Calculated properties

r2SCAN+rVV10 run on amorphous SiC:H with a hydrogen content of 42 at.% (simulation cell Si₄₀C₄₄H₆₀), reaction Si-CH3 + CH3OH → Si-OCH3 + CH4 of one molecule with one Si-CH3 bond, one representative 1.88 Å bond, the attacked silicon having 4 C neighbours and the leaving C having 3 H and 1 Si neighbours at 106°, 108° and 120° from the bond, at the transition state (remark: the glass is a bond-switching model) finished: ν_imag (rest of the glass frozen) = 921 cm^-1, r(Si_attacked–C_leaving) = 2.34 Å, Si(attacked)–O(molecule) distance = 1.86 Å, O(molecule)–H(transferred) distance = 1.07 Å, r(leaving C···transferred H) = 1.53 Å